DFT results

Within RPBE//r2SCAN+rVV10, the reaction In-O-H* + GaMe3 → In-O-GaMe2* + CH4 (next cycle's ligand exchange; following O-H* + InMe3 → O-InMe2* + CH4 and then O-InMe2* + H2O → O-InMe(OH)* + CH4 and then O-InMe(OH)* + H2O → O-In(OH)2* + CH4; the grafted In is bonded to one O and one OH of the surface) on low-cristobalite SiO₂(101) carrying 4.9 single (Q³) SiOH groups per 100 Å² (computational cell spanning 1.63 nm^2) (remark: r2SCAN+rVV10 missed its lab check on barriers; a barrierless path may exist; a higher saddle may lie on the way; the saddle covers only a later part of the step; the saddle covers only part of the step; the starting surface has a lower form) is found to have a reverse barrier (from the adsorbed products) of 1.14 eV.